Computed values

r²SCAN run on Li4 P2 S6 (P-3m1) finished: nearest-neighbour P–S distance = 2.03 Å, nearest-neighbour Li–S distance = 2.59 Å